Q: What does HSE06 with spin-orbit coupling give for AgLi2As [Cmcm, no. 63]?
A: The theoretical band gap is 0.46 eV.

Task: estimate the DD-r2SCANH result for MgSc4Al6O16 [P2/c].
Answer: theoretical band gap 7.56 eV

Q: What does HSE06+D3 give for ordered MgTe0.8Se0.2 [R-3m, no. 166]?
A: The theoretical band gap is 1.15 eV.

Task: estimate the r2SCAN result for bismuthinite (Bi2S3) [Pnma, no. 62].
Answer: theoretical band gap 1.71 eV
Measurements on it find a band gap of 1.3 eV (direct).

Q: What does HSE06 give for In4Sb3As [P-43m]?
A: The theoretical band gap is 0.23 eV.

Q: What does HSE06 give for PbLi2TeO6 [P312, no. 149]?
A: The theoretical band gap is 1.96 eV.

Task: estimate the HSE06 result for ordered Ga1.125Al0.875O3 [Pm, no. 6].
Answer: theoretical band gap 5.00 eV

Task: estimate the r2SCAN+D4 result for AsPSe3 [P21/c].
Answer: theoretical band gap 1.68 eV